Calculated properties

HSE gives Pb2SnSSe2 (P-3m1) a theoretical largest gap near E_F of 0.413 eV and a theoretical HOMO-LUMO energy gap ΔE_HL of 0.413 eV.

r²SCAN predicts that the point defect Fe_Ni in MoNiAl10 (R-3) (site fraction 1/4) has a mean density of states in a window of roughly ±0.4 eV centred on E_F of 0.462 states/eV per atom.

HISS+SOC predicts that the (11-20) surface of SrZnGa (P63/mmc) (6.8 Å film) has a work function Φ of 3.23 eV.

HSE gives the point defect Bi_Te (next to 3 Pb and 3 Sn) in MgPb3Sn2Te6 (P-1) (site fraction 1/18) a theoretical largest gap near E_F of 0.694 eV and a theoretical HOMO-LUMO energy gap ΔE_HL of 0.000 eV.

PET-OMat-S (machine-learned potential) gives pyrite-type SiN2 an E_f of -0.56 eV/atom.

LDA predicts that RuGeSi (P4/nmm) (remark: doubtful: it includes the strain energy of another functional's geometry) has an E_f of -0.33 eV/atom.

r²SCAN predicts that CdSbTe2Cl (C2/m) has a theoretical E_g of 1.07 eV.

PBEsol+SOC predicts that NiAu (P4/nmm) has a theoretical E_g of 0.00 eV.

PET-OMAD-S (machine-learned potential) predicts that the point defect Hf_i⁰ in HfNb5C4 (P-1) (vs. pure elements, 30 atoms/cell) (remark: doubtful: a label or description may not fit the structure that was computed) has an E_f of 5.29 eV.

PET-OMat-S (machine-learned potential) predicts that ReFeP (Pnma) has a K_0 of 277 GPa.

r²SCAN gives the point defect Au_Ge⁰ in SrAu3Ge (C2/m) (30-atom supercell) an average outward displacement of the defect's nearest neighbors of 0.132 angstrom and a maximum atomic displacement in the host lattice of 0.169 angstrom.

GGA-PBEsol gives HgSb2Se2Cl2 (C2/m) a volume per atom of 27.3 Å³/atom.

r²SCAN gives the point defect V_Ni⁰ in Hf2RhNiCu2Al2 (P-4m2) (32-atom supercell) a mean density of states in a window of roughly ±0.4 eV centred on E_F of 0.507 states/eV per atom.

LDA predicts that the point defect B_i⁰ in Hf2V3Co (R-3m) (vs. pure elements, 24 atoms/cell) (remark: doubtful: it includes the strain energy of another functional's geometry) has an E_f of -0.10 eV.

HSE predicts that the (101) surface plane of BaIn2Te4 (P4/nbm) (5.4-Å-thick slab) has a theoretical minimum direct band gap of 2.416 eV.

r²SCAN predicts that the point defect Ga_Si (6-fold site) in Zr10Si7 (P-31m) (site fraction 1/21) has a mean density of states in a window of roughly ±0.4 eV centred on E_F of 0.592 states/eV per atom.

r²SCAN+D3(BJ) predicts that P substituting for Te (site 4 of 5) in Pt5S2Se3Te5 (P3m1) (1 in 15) has a mean density of states in a window of roughly ±0.4 eV centred on E_F of 0.277 states/eV per atom.

r²SCAN+SOC gives the point defect V_Y⁰ (site 2 of 2) in Y2In3Al3N8 (P-4) (32-atom supercell) a theoretical largest gap near E_F of 0.382 eV and a theoretical HOMO-LUMO energy gap ΔE_HL of 0.084 eV.

DD-r²SCANH predicts that a neutral N vacancy (next to 1 Mg and 3 Sc) in MgSc6SnN8 (P-42m) (32-atom cell) has a theoretical largest gap near E_F of 1.084 eV, a theoretical HOMO-LUMO energy gap ΔE_HL of 1.039 eV, a total magnetic moment per cell of 1 μB and a highest spin moment of any atom of 0.066 μB.

optB88-vdW predicts that the (110) surface plane of Pd5Zn4Al (P4/mmm) (8.8-Å-thick slab) (remark: doubtful: it includes the strain energy of another functional's geometry) has a surface energy of 1.41 J/m².

GGA-PBEsol predicts that the point defect Si_P (site 1 of 8) in ordered Ga0.625Al0.375P (Pm) (site fraction 1/16) (remark: doubtful) has a total magnetic moment per cell of 0.490 μB and a highest spin moment of any atom of 0.094 μB.

GGA-PBEsol gives a neutral Ba vacancy (site 2 of 2) in Ba6S5Te (C2/m) (36-atom cell) (remark: doubtful: the moment doesn't fit the electron count, so bands are partly filled on this k-mesh) a theoretical largest gap near E_F of 1.931 eV and a theoretical HOMO-LUMO energy gap ΔE_HL of 0.000 eV.

vdW-DF2 predicts that Ga substituting for Si in Sn2Ge5Si (Pmm2) (1 in 4) has a theoretical HOMO-LUMO energy gap ΔE_HL of 0.000 eV.

GGA-PBEsol predicts that the (110) surface plane of Ti2V2Mn (I4/mmm) (6.4-Å-thick slab) has a surface energy of 2.55 J/m².